Simulation summary

Q: What does r2SCAN on r2SCAN+rVV10 geometries give for a surface Cu atom (bonded to 8 Cu, and to O of the adsorbate; 0.1 Å above the adsorbate-free surface's top heavy atom; one of 4 alike) beside intact adsorbed O3 on clean (100) surface of copper (0.99 nm⁻² coverage) (remark: at best metastable, as a reacted form is lower)?
A: The Bader charge of Cu (ground state) is 0.23 e and the Bader charge of Cu (with the core hole, counting its charge) is 0.71 e.

Task: estimate the r²SCAN result for cleavage fracture on a (110) plane decorated with Cu_Ni substitutional defects in AlNi (Pm-3m) (2.16 Cu/nm² (1 per 4 in-plane primitive cells), charge-neutral cell, cleavage between planes 2.02 Å apart, Ni and Al outermost on both faces, Cu on the relaxed post-cleavage surface).
Answer: Bader charge of Cu -1.11 e, shortest Cu-Al distance 2.509 Å and height of Cu above the outermost host atom -0.03 Å

Q: What does r2SCAN on r2SCAN+rVV10 geometries give for a surface Cu atom (bonded to O, and to Cl of the adsorbate; 0.7 Å below the adsorbate-free surface's top heavy atom) beside reacted SiMe3Cl (split into C3H9Si (on Cu and O) and Cl (on Cu)) on bare Cu2O(111) (coverage 0.81 per nm²) (remark: another termination may be more stable; the surface is metastable, as it has a lower form; includes a rearrangement of the slab; other products may be lower)?
A: The Bader charge of Cu (ground state) is 0.49 e and the Bader charge of Cu (with the core hole, counting its charge) is 1.05 e.

Task: estimate the r²SCAN result for the La(Hf)-Cu(i) complex in monoclinic HfO2 (P21/c) (charge -2, atom: Cu with 3 O at 1.94 to 2.44 Å and 4 Hf at 2.56 to 2.80 Å, part of the defect).
Answer: Bader charge of Cu (ground state) -0.05 e

Q: What does r²SCAN give for the Hf(Si)-Cu(i) complex in α-quartz SiO2 (charge +1, atom: Cu with 4 O at 2.05 to 2.14 Å, part of the defect)?
A: The Bader charge of Cu (ground state) is 0.73 e.